DFT results

Calculations on NiCu2Sn3 in P63/mmc with DFT (r2SCAN) yield a magnetic moment per atom of 0.0 μ_B/atom.

Calculations on LiPt4Sn7 in P-43m with DFT (r2SCAN) yield a mass density of 10.24 g/cm3, a formation energy ΔEcp relative to the most competing phases of 19 meV/atom, a crystal binding energy relative to isolated atoms of 4.44 eV atom⁻¹ and a density of states at the Fermi level of 0.28 per eV per atom.

With DFT (r2SCAN), we obtain for ZnCr2O4 in Fd-3m a magnetic moment per atom of 0.0 μ_B/atom.

Calculations on InNa₅O₄ in Pmmn with r2SCANh yield a calculated direct gap Eg^dir of 3.14 eV, a calculated SOC-corrected band gap of 3.13 eV and a mass density of 3.24 g/cm3.

With DFT (r2SCAN), we obtain for the (0001) surface of B₅OTi₃ in P3̄m1 a work function Φ of 6.1 eV.

Calculations on the (001) surface of RbKNa2Bi2Si2O7(CO3)2 in P1 with band alignment (HSE06, as a correction to r2SCAN+rVV10) yield a HSE06 limiting injection barrier from Si of 1.12 eV, a hole barrier height from Si (HSE06, most stable facet) of 1.12 eV and a CBO vs Si (HSE06, most stable facet) of 3.00 eV.

Calculations on Al₇P₅Se₃ in P3m1 with r2SCAN+rVV10 yield a mass density of 2.95 g/cm3, a formation energy ΔEcp relative to the most competing phases of 37 meV/atom and a crystal binding energy relative to isolated atoms of 4.25 eV atom⁻¹.

Calculations on the (210) surface of B₂NiTa in Pnma (no spin) with DFT (r2SCAN) yield a specific surface energy of 2.8 J m⁻².

Calculations on La₃NSn in P6₃/mmc with DFT (r2SCAN) yield a bulk modulus K of 68 GPa.

Calculations on Ge₅N₂₁Ti₂₄ in R3m with DFT (r2SCAN) yield a ΔHf of -1.7 eV atom⁻¹.

With DFT (r2SCAN), we obtain for Mo₂O₁₁V₂ in P2₁/m a V/N of 13 Å³/atom.

With r2SCAN+rVV10, we obtain for NaTe₂ in Pnnm a mass density of 4.79 g/cm3, a crystal binding energy relative to isolated atoms of 2.52 eV atom⁻¹ and a density of states at the Fermi level of 0.304 per eV per atom.